Ag1 In1 [P3m1], [0001] axis strained uniaxially by +1.6% by GGA-PBE (remark: doubtful) => average DOS within approximately ±0.2 eV of the Fermi level 0.333 states/eV per atom
ordered Na0.5Li0.5NbO2 [P-3m1] by DFT-LDA (remark: doubtful: it includes the strain energy of another functional's geometry) => enthalpy of formation -2.65 eV/atom
O6 Pb1 Sr1 Ti2 [I4mm], [001] axis strained uniaxially by -0.75% by HSE03 => calculated band gap 2.96 eV; vs lab value: Pb0.5Sr0.5TiO3 (alloy): optical gap 3.55 eV (film)
Al2 B1 In1 N4 [P3m1] by PET-OMat-S (machine-learned potential) => average volume per atom 10.7 Å³ per atom
Ni2 Pt1 Si4 Ti1 [Pm], under an applied pressure of 15 GPa by WC (remark: doubtful: the average over energy may be far from the value at the Fermi level itself, and can even change the other way) => average DOS within approximately ±0.2 eV of the Fermi level 0.508 states/eV per atom
Pb5C2Ge2Sn [R3m] by r2SCAN meta-GGA => enthalpy of formation 0.84 eV/atom
C2 N1 Nb1 W2 [P3m1], +1% isotropic strain within the (0001) plane by WC => average DOS within approximately ±0.2 eV of the Fermi level 0.224 states/eV per atom
ordered W0.5Mo0.5SSe [Pm] by PBE+D3(BJ) => minimum first-shell coordination distance d_min of Mo 2.395 angstrom, distance from molybdenum to the furthest atom in its first coordination sphere 2.523 angstrom
Mo2STe3 [Imm2], +1% biaxial strain in the (010) plane, other dimensions held by rev-vdW-DF2 => directionally averaged hole effective mass (harmonic mean) 1.467 m_0, strain energy 2.365 meV atom⁻¹, average in-plane stress (tensile positive) 1.700 GPa
wurtzite Si0.5Ge0.5 [P63mc], +0.8% isotropic strain within the (10-10) plane by GGA-PBEsol => c-axis lattice parameter 6.515 angstrom, theoretical density 3.856 g/cm³, average nearest-neighbour interatomic distance 2.404 angstrom, minimum first-shell coordination distance d_min of Si 2.404 angstrom, distance from silicon to the furthest atom in its first coordination sphere 2.433 angstrom, strain component in the direction normal to (10-10) -0.360 %
Ag1 Cl5 Li4 [R-3m], [11-20] axis strained uniaxially by +2% by r2SCAN+D3(BJ) (remark: doubtful) => directionally averaged hole effective mass (harmonic mean) 3.006 m_0
Si3C2Ge [Cmc21], at 16 GPa by GFN1-xTB (tight binding) => average volume per atom 12.8 Å³ per atom
Al2 Co2 Cu1 Pt1 [P-4m2] by SCAN => magnetization M 0.65 μB/atom
Al2 Y1 [Fd-3m], +1% isotropic strain within the (001) plane by r2SCAN meta-GGA => average DOS within approximately ±0.2 eV of the Fermi level 0.529 states/eV per atom
pyrite-type CdSe2 [Pa-3], -1% biaxial strain in the (001) plane by GGA-PBEsol => electron effective mass m* 0.38 m_0
O4 Sn1 Te1 [Cmmm] by PBE0@PBE => calculated band gap 2.11 eV